In₂O(PO₄) (P1̄), self-trapped hole (STH); r2SCAN; trapping energy 0.92 eV; level above valence band 2.04 eV; distortion energy 1.12 eV; hopping barrier 0.40 eV
Mg₃WO₆ (R3̄), excess electron self-trapped as a small polaron; r2SCAN; trapping energy 0.83 eV; level below conduction band 1.91 eV; distortion energy 1.08 eV